Calculated properties

Sr2 Zn3(110) slab (space group Cmce), 7.4 Å thin film; HSE; calculated energy band gap: 0.00 eV
Bi1 Hf1 Mg1, (100)-oriented film, ~11 Å thick ({110} of the parent tetragonal lattice); r²SCAN; calculated energy band gap: 0.00 eV
Cu1 Mg3 Rh2(101) slab (space group P4/mmm), 11.9 Å thin film; optB88-vdW; calculated energy band gap: 0.00 eV
Zr3NbC2N2 (space group R-3m), (11-20) surface, 6.4 Å film; r²SCAN; calculated energy band gap: 0.00 eV
Ni3 V1(100) slab (space group Pmmn), 6.1 Å thin film; HSE; calculated energy band gap: 0.00 eV
Al6 La2 Pt1 Si4 (space group R-3m); HSE; calculated energy band gap: 0.00 eV
trigonal Na3InCl6(0001) slab, 18.5 Å thin film; HSE12s; calculated energy band gap: 5.32 eV
SrZrPt2 (space group P4/mmm), (110) surface, 12.0 Å film; optB86b-vdW; calculated energy band gap: 0.00 eV
La2 Mg4 Pd1 Pt1(010) slab (space group Amm2), 10.7 Å thin film; HSE; calculated energy band gap: 0.00 eV
Ta3Nb2Te4 (space group Cm); HSE12s; calculated energy band gap: 0.00 eV
Ca4 Mg1 O6 Sr1 (space group C2/m); HSE; calculated energy band gap: 5.43 eV
Cr1 Mo1 N4 Ti2(11-20) slab (space group P3m1), 7.0 Å thin film; GGA-PBEsol; calculated energy band gap: 0.00 eV
ordered SrZnGe0.5Sn0.5(11-20) slab (space group P-6m2), 8.9 Å thin film; MS-PBEl; calculated energy band gap: 0.37 eV
Hg1 S2 Sn1(100) slab (space group P-1), 3.7 Å thin film; HSE; calculated energy band gap: 0.00 eV
Mg3 N4 Sn1 Sr1(010) slab (space group Cm), 6.9 Å thin film; optPBE-vdW; calculated energy band gap: 0.30 eV
TaV2Fe3 (space group P4/mmm), (101) surface, 10.7 Å film; HSE; calculated energy band gap: 0.00 eV
AgCdAlTe3 (space group Cm), (010) surface, 4.4 Å film; HISS+SOC; calculated energy band gap: 2.99 eV
C2 Ge1 Hf4 P1(11-20) slab (space group P-6m2), 5.0 Å thin film; r²SCAN; calculated energy band gap: 0.00 eV
Zr3SnO8 (space group P-43m); WC; calculated energy band gap: 4.00 eV
NbTe5 (space group Cmcm), sheet, 2 layers; HSE06+D3(BJ); calculated energy band gap: 0.00 eV
TiAuAl (space group Cmcm); HSE; calculated energy band gap: 0.00 eV
Ca1 H1 P1 Zn1(11-20) slab (space group P63mc), 7.9 Å thin film; HISS; calculated energy band gap: 2.58 eV
MgCdZnS3 (space group P63mc); HSE; calculated energy band gap: 2.82 eV
B1 Ir1, (11-20)-oriented film, film thickness ~14 Å; HISS; calculated energy band gap: 0.00 eV